First-principles data

| Crystal | Space group | System | lab value | Theory | Remark | Result |
|---|---|---|---|---|---|---|
| Y3AlO | Pm-3m | - | - | SG4 | without LO-TO splitting | maximum zone-center phonon frequency (no LO-TO splitting) 428 cm-1 |
| AlFe₂Zr₂ | #71 | -3% uniaxial strain along [100] | - | SevenNet-l3i5 (machine-learned potential) | - | lowest zone-center optical phonon frequency (negative if imaginary) 121.6 cm-1 |
| ZrV2S5Se | Cm | - | - | rVV10 | - | lowest zone-center optical phonon frequency (negative if imaginary) 60.84 cm-1 |
| AgPdPtHf | #119 | - | - | HSE06 | - | V/N 16.5 Å^3/atom |
| ordered MgSe₀.₅Te₀.₅ | #160 | -2.4% biaxial strain in the (0001) plane | - | r2SCAN | - | ΔE vs. the undeformed cell 8.823 meV per atom; average of the two in-plane principal stresses (tension taken as positive) -2.010 GPa |
| Sc₂CaTe₃ | #164 | - | - | HSE06 | - | ΔEf -1.43 eV atom⁻¹ |
| Al₂Ca₃O₆ | #139 | - | Al2Ca3O6 (Pa-3): refractive index 1.71 (at 589 nm, 298 K) | PBEsol | - | lowest zone-center optical phonon frequency (negative if imaginary) 124.5 cm-1; mean high-frequency relative permittivity 3.687; directionally averaged long-wavelength refractive index 1.920; optical birefringence (extraordinary minus ordinary) 0.031 |
| InAl₅P₃Bi₃ | #156 | - | - | PET-MAD-S 1.6 (machine-learned potential) | without LO-TO splitting | maximum zone-center phonon frequency (no LO-TO splitting) 413 cm-1 |